Simulation summary

- cubic boron arsenide (space group F-43m), Hf atom occupying a B lattice site (HfB), charge +1, Hf relaxed off the site: r²SCAN Hf–As distance for the 3 nearest As atoms among the neighbors of Hf and of its initial site 2.42 Å, longitudinal force constant between Hf and each of the 3 nearest As atoms neighboring it or its starting site 16.2 eV/Å², Hf–B distance for the 3 nearest B atoms among the neighbors of Hf and of its initial site 2.67 Å, longitudinal force constant between Hf and each of the 3 nearest B atoms neighboring it or its starting site 1.5 eV/Å², hafnium–arsenic separation for the 4th closest As in the combined coordination environment of Hf and its unrelaxed site 2.88 Å, Hf–As bond-stretching force constant (4th closest As atom among the neighbours of Hf and of its original site) 2.4 eV/Å²